First-principles data

Al₃In₂N₅ (space group R3m), under 5 GPa by GW (G0W0 from HSE06) => calculated VBM–CBM gap 2.58 eV
PtS₂SeSnTe (space group C2/m), uniaxial [010] strain of +2.4% by r2SCAN+D3(BJ) => calculated VBM–CBM gap 0.51 eV
aluminum orthoniobate (space group Cmmm), ε_biax = +1% in the (100) plane by DD-r2SCANH => calculated VBM–CBM gap 3.71 eV
W2V2SSe7 (space group P3m1) by LAK => calculated VBM–CBM gap 0.00 eV
AlMgPt₂ (space group P4/mmm) by HSE => calculated VBM–CBM gap 0.00 eV
Ge₃O₈Sn (space group P2/m) by HSE => calculated VBM–CBM gap 3.22 eV
H₂SeSr₂ (space group I4/mmm), shear strain of +2.25% between the [110] and [001] directions by PBE0 => calculated VBM–CBM gap 3.82 eV
Au₂CTi₂ (space group R3̄m) by LAK => calculated VBM–CBM gap 0.00 eV